Simulation summary

formula & symmetry & functional & remark & formation energy [eV per atom] \\
\hline
Na2CuSbS4 & Amm2 & vdW-DF2 & doubtful: it includes the strain energy of another functional's geometry & -0.59 \\
Na2MgC2O6 & R-3 & DFT (PBEsol) & - & -1.96 \\